First-principles data

LiAlGeSe4 (I-4, No. 82)
functional: HSEsol
calculated bandgap: 2.77 eV

Ni3TlPbS2 (nickel thallium lead sulfide) (R-3m, No. 166)
functional: r²SCAN
calculated bandgap: 0.00 eV

Al4Si4C7 (R-3m, No. 166)
functional: HSE
calculated bandgap: 1.64 eV

K4Cr4Te7Se (R3m, No. 160)
functional: HSE
calculated bandgap: 0.76 eV

diarsenic tritelluride (Ia-3, No. 206)
functional: r2SCAN+D4
calculated bandgap: 0.67 eV
measured: As2Te3 (C2/m): band gap 1.0 eV (298 K)

Sc-Fe-Sn compound ScFe2Sn (Fm-3m, No. 225), spin polarisation off
functional: r²SCAN
calculated bandgap: 0.00 eV

K4CdAsP (P21/m)
functional: HSE
calculated bandgap: 1.35 eV

Ba2Ir2S5 (barium iridium sulfide) (P2/c, No. 13)
functional: r²SCAN
calculated bandgap: 1.02 eV